Simulation summary

With LDA, we obtain for trigonal ordered Sc0.5Al0.5N (P-3m1) (remark: doubtful: it includes the strain energy of another functional's geometry) a formation energy of -1.95 eV per atom. Calculations on trigonal Mg3SeTe2 (P3m1) with r2SCAN yield a formation energy of -1.17 eV per atom.